HSE06 hybrid DFT predicts that the point defect Zr_i in monoclinic ZrO2 in P21/c (charge -1, spin 1/2, about C1 symmetry, nucleus: Zr with 7 O at 2.10 to 2.36 Å and 1 Zr at 2.63 Å, 5.11 Å from the atom with the most spin) (remark: hardly checked against measurements for such a metal; much of the isotropic part may be the PAW potential's error; the isotropic part is numerically unsure by about 3 MHz; the orbital term is left out, and may be large; the isotropic part lacks core polarization) has an isotropic ⁹¹Zr HFCC of 26.3 MHz. HSE06 hybrid DFT gives the (V_O–H_i) defect complex in ordered Hf0.5Zr0.5O2 in Pc (polar orthorhombic phase, Hf and Zr in alternate (001) planes, charge -2, spin 1/2, on the O site with 1 Hf and 2 Zr at a mean 2.11 Å, about C1 symmetry, nucleus: Zr with 1 H at 1.99 Å and 6 O at 2.12 to 2.48 Å, with the most spin) (remark: hardly checked against measurements for such a metal; much of the isotropic part may be the PAW potential's error; the isotropic part is numerically unsure by about 3 MHz; the orbital term is left out, and may be large; the isotropic part lacks core polarization) an isotropic ⁹¹Zr HFCC of -55.7 MHz.